Calculated properties

r2SCAN meta-GGA gives the (11-21) facet of MoNiP in P-62m (top layer 2 P, then 2 Mo) an electron work function of 4.55 eV.

r2SCAN meta-GGA gives the (001) facet of V<sub>2</sub>Se in C2/m (top layer VSe, then Se) an electron work function of 3.77 eV.